Calculated properties

The reaction Mo(CO)2(NO)* + H2 → MoH(CO)2(NO)* + H* (with that H on an atom that held the fragment) on amorphous SiO2 with 4.1 OH per nm², carrying the product of O-H* + Mo(MeCp)(CO)2(NO) → O-Mo(CO)2(NO)* + MeCpH (1.45 nm² periodic slab, gas held at 10 Pa) was studied in transition-state theory on rev-vdW-DF2//r2SCAN+rVV10 (remark: not checked against measurements; one patch of a glass that a learned potential made; the slab has a lower form; with estimated vibrations), where its log10 of the rate constant from the adsorbed state in s⁻¹ at 250 °C equals 4.1. Bis(ethylbenzene)molybdenum adsorbed on Si(100)-2×1:Cl, with a single Cl on every dimer atom (in-plane cell area 1.18 nm²) was studied in transition-state theory on rev-vdW-DF2//r2SCAN+rVV10 (remark: not checked against measurements; a structure isn't fully relaxed; an electron probably moves on adsorption), where its Arrhenius desorption activation energy of the intact molecule at 250 °C equals 0.93 eV, its log10 of the rate constant for non-dissociative desorption in s⁻¹ at 150 °C equals 7.0, its log10 of the rate constant for non-dissociative desorption in s⁻¹ at 250 °C equals 9.2, its log10 of the rate constant for non-dissociative desorption in s⁻¹ at 350 °C equals 10.6 and its log10 of the rate constant for non-dissociative desorption in s⁻¹ at 450 °C equals 11.6. Within transition-state theory on rev-vdW-DF2//r2SCAN+rVV10, the reaction Ru(tmm)(CO)3 → Ru(tmm)(CO)2* + CO (Ru(tmm)(CO)3 = tricarbonyl(trimethylenemethane)ruthenium) on monoclinic HfO$_2$($\bar{1}$11) hydroxylated to 2.3 OH/nm² at terminal sites and 2.3 OH/nm² at bridging sites (1.31 nm² periodic slab, gas held at 10 Pa) (remark: this method missed its lab check on sticking probabilities) is found to have a common logarithm of the net per-site reaction rate in s⁻¹ at 150 °C, competition from other reactions ignored of -11.2, a common logarithm of the net per-site reaction rate in s⁻¹ at 250 °C, competition from other reactions ignored of -9.3, a common logarithm of the net per-site reaction rate in s⁻¹ at 350 °C, competition from other reactions ignored of -7.9 and a common logarithm of the net per-site reaction rate in s⁻¹ at 450 °C, competition from other reactions ignored of -6.9. MoO2Cl2 adsorbed on a full inhibitor layer of pinacolborane (bound by HBpin + H* → BC6H12O2* + H2; 2.7 per nm²) on a-Al$_2$O$_3$ slab with 7.2 surface OH per nm² (in-plane cell area 1.11 nm²) was studied in transition-state theory on HSE06-D3(BJ)//r2SCAN+rVV10 (remark: not checked against measurements; one patch of a glass that a learned potential made; the slab has a lower form; with estimated vibrations), where its Arrhenius desorption activation energy of the intact molecule at 400 °C equals 0.57 eV, its log10 of the rate constant for non-dissociative desorption in s⁻¹ at 250 °C equals 10.9, its log10 of the rate constant for non-dissociative desorption in s⁻¹ at 400 °C equals 12.2 and its log10 of the rate constant for non-dissociative desorption in s⁻¹ at 550 °C equals 12.9.